1. NiAsP in P213: r²SCAN colour CIELAB (L*) 82, colour CIELAB (a*) -1, colour CIELAB (b*) 0.00, colour CIELAB (C*) 1
2. Ti₄SnN₂Se in P-6m2: r²SCAN colour CIELAB (L*) 76, colour CIELAB (a*) 2, colour CIELAB (b*) 3, colour CIELAB (C*) 4
3. Y₄Ni₂InGe₄ in C2/m: r²SCAN colour CIELAB (L*) 76, colour CIELAB (a*) 0.00, colour CIELAB (b*) 4, colour CIELAB (C*) 4
4. Ti₄CuC₂ in Cmcm: r²SCAN colour CIELAB (L*) 71, colour CIELAB (a*) 1, colour CIELAB (b*) -1, colour CIELAB (C*) 2
5. HfRhSn in P-62c: r²SCAN colour CIELAB (L*) 77, colour CIELAB (a*) -2, colour CIELAB (b*) 1, colour CIELAB (C*) 2
6. La₂SbTe in Pmmn: r²SCAN+rVV10 colour CIELAB (L*) 62, colour CIELAB (a*) -2, colour CIELAB (b*) -2, colour CIELAB (C*) 3
7. BaMgIrZn₂ in P4/mmm: r²SCAN colour CIELAB (L*) 64, colour CIELAB (a*) -3, colour CIELAB (b*) -4, colour CIELAB (C*) 5
8. TiRhPdAu in Pmmm: r²SCAN colour CIELAB (L*) 86, colour CIELAB (a*) -3, colour CIELAB (b*) 3, colour CIELAB (C*) 4
9. LaCu₂Au₁₀ in Fmmm: r²SCAN colour CIELAB (L*) 82, colour CIELAB (a*) 2, colour CIELAB (b*) 9, colour CIELAB (C*) 9
10. Sc₄RhAgAu₂ in R-3m: r²SCAN colour CIELAB (L*) 67, colour CIELAB (a*) 14, colour CIELAB (b*) 8, colour CIELAB (C*) 16
11. Sc2PdGa in Fm-3m: r²SCAN colour CIELAB (L*) 66, colour CIELAB (a*) -1, colour CIELAB (b*) 0.00, colour CIELAB (C*) 1
12. Ca2Ir3Ge5 in Ibam: r²SCAN colour CIELAB (L*) 72, colour CIELAB (a*) 2, colour CIELAB (b*) 3, colour CIELAB (C*) 3
13. Y₂CuAl₈ in P4/mmm: r²SCAN colour CIELAB (L*) 81, colour CIELAB (a*) -1, colour CIELAB (b*) -4, colour CIELAB (C*) 4
14. Fe5AlSi4 in P4/mmm: r²SCAN colour CIELAB (L*) 74, colour CIELAB (a*) -2, colour CIELAB (b*) 2, colour CIELAB (C*) 3
15. ZrCrMn in Imma: r²SCAN colour CIELAB (L*) 79, colour CIELAB (a*) -2, colour CIELAB (b*) 3, colour CIELAB (C*) 4
16. Sc₃TaN₄ in Cmmm: r²SCAN colour CIELAB (L*) 73, colour CIELAB (a*) 25, colour CIELAB (b*) 55, colour CIELAB (C*) 61
17. NdAu₂Ge₂ in I4/mmm: r²SCAN colour CIELAB (L*) 76, colour CIELAB (a*) 0.00, colour CIELAB (b*) -1, colour CIELAB (C*) 1
18. La₂Al₃Si₂ in C2/m: r²SCAN colour CIELAB (L*) 81, colour CIELAB (a*) -1, colour CIELAB (b*) 0.00, colour CIELAB (C*) 1
19. MgNbNi₄ in F-43m: r²SCAN colour CIELAB (L*) 82, colour CIELAB (a*) -5, colour CIELAB (b*) 0.00, colour CIELAB (C*) 5
20. LiBaCuAs₂ in I-4m2: r²SCAN colour CIELAB (L*) 70, colour CIELAB (a*) 1, colour CIELAB (b*) 0.00, colour CIELAB (C*) 1
21. HfPt₂Zn in I4/mmm: r²SCAN colour CIELAB (L*) 79, colour CIELAB (a*) -1, colour CIELAB (b*) 0.00, colour CIELAB (C*) 1
22. Sc₆Ni₅Pt in Cmmm: r²SCAN colour CIELAB (L*) 65, colour CIELAB (a*) 7, colour CIELAB (b*) -1, colour CIELAB (C*) 7
23. SrNi₅P₂ in Immm: r²SCAN colour CIELAB (L*) 77, colour CIELAB (a*) 0.00, colour CIELAB (b*) 5, colour CIELAB (C*) 5
24. YCu₃Zn₂ in P6/mmm: r²SCAN colour CIELAB (L*) 84, colour CIELAB (a*) 2, colour CIELAB (b*) 18, colour CIELAB (C*) 18